First-principles data

hexagonal CaAgAs (space group P6̄2m, no. 189) by r2SCAN+rVV10 -> ρ_calc 5.86 g cm⁻³, energy of cohesion 3.72 eV/atom, total density of states (TDOS) at EF 0.00 per eV per atom
cubic potassium orthomolybdate (space group Fd3̄m, no. 227) by r2SCAN -> ρ_calc 3.24 g cm⁻³, formation energy with respect to competing phases 40 meV atom⁻¹, energy of cohesion 4.91 eV/atom; vs experiment: K2MoO4 (monoclinic, C2/m): density = 3.105 g/cm³ (X-ray powder diffraction)
trigonal manganous iodide (space group P3̄m1, no. 164) by r2SCAN -> ρ_calc 4.81 g cm⁻³, formation energy with respect to competing phases -325 meV atom⁻¹, energy of cohesion 2.74 eV/atom; vs experiment: density = 5.04 g/cm³ (hexagonal, 298 K), cohesive energy = 175 kcal/mol (CdI2 type)
Sr3Ti2Nb4O11 (space group P4/mmm) by r2SCAN -> ρ_calc 5.76 g cm⁻³, formation energy with respect to competing phases 100 meV atom⁻¹, energy of cohesion 6.45 eV/atom, total density of states (TDOS) at EF 0.16 per eV per atom